linear response in PBEsol run on tetragonal Al5Cu in P4/mmm, #123 finished: λ = 0.42
linear response in r2SCAN run on orthorhombic OsTbB2 in Pnma, #62 finished: λ = 0.60
linear response in r2SCAN run on tetragonal ThYAs2 in I4_1/amd, #141 finished: λ = 0.24
linear response in PBEsol run on trigonal Ti2CaN3 in P-3m1, #164 finished: λ = 0.64
linear response in r2SCAN run on tetragonal BeRhSr in P4/nmm, #129 finished: λ = 0.18
linear response in PBEsol run on orthorhombic Pd3BaGe in Imma, #74 finished: λ = 0.36
linear response in PBEsol run on Ba3Sn2N2 in P21/m finished: λ = 0.38
linear response in r2SCAN run on trigonal Al4Ca3Si6 in P-3m1, #164 finished: λ = 0.30
linear response in r2SCAN run on cubic CdCu2Zr in Fm-3m, #225 finished: λ = 0.25
linear response in PBEsol run on rhombohedral Sn3Se4 in R-3m, #166 finished: λ = 0.602
linear response in r2SCAN run on Cs3Ag7 in Cmmm finished: λ = 0.33
linear response in PBEsol run on tetragonal Bi4ZnLa2 in P-4m2, #115 finished: λ = 0.32
linear response in r2SCAN run on Nd3B2N3 in Cmmm finished: λ = 0.76
linear response in r2SCAN run on orthorhombic PtNi2Y6 in Immm, #71 finished: λ = 0.49
linear response in r2SCAN run on tetragonal SnIn2HgAu2 in P-4m2, #115 finished: λ = 0.49
linear response in r2SCAN run on hexagonal AlV3C2 in P6_3/mmc, #194 finished: λ = 0.27
linear response in r2SCAN run on tetragonal CuPd3Sc4 in P4/mmm, #123 finished: λ = 0.38
linear response in r2SCAN run on hexagonal Ir3Ni2Tb in P6/mmm, #191 finished: λ = 0.56
linear response in r2SCAN run on tetragonal Tb4N3 in I4/mmm, #139 finished: λ = 0.34
linear response in r2SCAN run on hexagonal Zn3Pm in P6_3/mmc, #194 finished: λ = 0.74
linear response in r2SCAN run on orthorhombic Sn2Ti in Fddd, #70 finished: λ = 0.71
linear response in r2SCAN run on Ti2AlB2 in P-6m2, spin-orbit: if heavy finished: λ = 0.19
linear response in r2SCAN run on rhombohedral Zr8N5 in R-3m, #166 finished: λ = 0.64
linear response in r2SCAN run on orthorhombic CuDy3O in Cmcm, #63 finished: λ = 0.42